| formula | space group | method | remark | E_form [eV atom⁻¹] |
|---|---|---|---|---|
| TiW2Te6 | P-6m2 | optB88-vdW | doubtful: it includes the strain energy of another functional's geometry | -0.16 |